## D022 Pt₃V
rVV10 results
spin magnetic moment μ_S on the vanadium atom: 0.84 μB
spin magnetic moment μ_S on the platinum atom: 0.05 μB
experimental value: Pt3V (phase not stated): ordered moment 1 μB (for V, 1.7 K, atomically ordered)